wurtzite Al0.75Sc0.25N containing 8.33 at.% gallium relative to total cations, (0001) thin film under +1% biaxial strain, one quasirandom Al32Sc12Ga4N48 supercell by r²SCAN+rVV10 -> effective coordination number of Al 4.0, mean bond length of Al 1.909 Å, effective coordination number of Ga 4.0, mean bond length of Ga 1.963 Å, effective coordination number of Sc 4.0, mean bond length of Sc 2.083 Å